Computed values

| formula | functional | remark | thermochemical threshold at 0 K [eV] |
|---|---|---|---|
| electron-attachment-induced CO loss from gas-phase Ru(CO)3(OH2) giving Ru(CO)2(OH2)⁻ | PBE0-D3(BJ)//ωB97X-D3(BJ) | not checked against measurements | 0.87 |
| the gas-phase dissociative electron attachment e⁻ + Si(NMe2)(OH) → Si(NMe2) + OH⁻ | r2SCAN-D4//ωB97X-D3(BJ) | not checked against measurements | 3.35 |
| gas-phase dissociative ionization e⁻ + SiH3(OEt) → SiH2(OEt)⁺ + H + 2 e⁻ | B2GP-PLYP-D3(BJ)//ωB97X-D3(BJ) | not checked against measurements | 10.66 |
| electron-attachment-induced C2H4 loss from gas-phase ScCl3(C2H4) giving ScCl3⁻ | r2SCAN-D4//ωB97X-D3(BJ) | not checked against measurements | -0.99 |
| gas-phase EI fragmentation pathway Ge(GeH3)Cl3 + e⁻ → Ge(GeH3)Cl2 + Cl⁺ + 2e⁻ | r2SCAN-D4//ωB97X-D3(BJ) | not checked against measurements | 16.81 |
| the gas-phase dissociative electron attachment e⁻ + SeO(OH) → Se(OH) + O⁻ | ωB97M-V//ωB97X-D3(BJ) | not checked against measurements | 2.57 |
| gas-phase ion-pair formation e⁻ + AlMe(SiH3) → AlMe⁺ + SiH3⁻ + e⁻ | r2SCAN-D4//ωB97X-D3(BJ) | not checked against measurements | 7.91 |
| gas-phase EI fragmentation pathway SF6 + e⁻ → SF5 + F⁺ + 2e⁻ | ωB97M-V//ωB97X-D3(BJ) | not checked against measurements | 21.80 |